{"compound": "tetragonal Mo3 Ta2", "space_group": "P4/mmm, tetragonal", "system": "(110) facet, 4.5 Å film", "method": "DFT (PBEsol)", "vacuum work function [eV]": 4.6}